Hf2Ga3 in contact with α-Ga2O3 (11-20) | r2SCAN meta-GGA | interface energy: -1.23 J/m²
BaSi6 in contact with Si (100), with segregated As | r2SCAN meta-GGA | interface energy: -0.08 J/m²
WB2 in contact with 4H-SiC (000-1) | r2SCAN meta-GGA | interface energy: 1.20 J/m²
Zr5Te4 in contact with 6H-SiC (0001) | r2SCAN meta-GGA | interface energy: 1.76 J/m²
LaPd3 in contact with GaP (110) | r2SCAN meta-GGA | interface energy: 0.23 J/m²
HfNi2Si2 in contact with ZnTe (110) | r2SCAN meta-GGA | interface energy: 1.25 J/m²
HfMo2 in contact with GaN (10-10) | r2SCAN meta-GGA | interface energy: 0.28 J/m²
interphase boundary between Ag and Nb | r2SCAN meta-GGA | interface energy: 0.723 J/m² | work of separation: 2.399 J/m²
Ni3Si on AlN(000-1) | r2SCAN meta-GGA | interface energy: 2.12 J/m²
HfZn2 in contact with CdS (000-1) | r2SCAN meta-GGA | interface energy: -0.42 J/m²
Au3Cu in contact with SiGe (110) | r2SCAN meta-GGA | interface energy: 0.52 J/m²
NiGa in contact with 6H-SiC (000-1) | r2SCAN meta-GGA | interface energy: 1.82 J/m²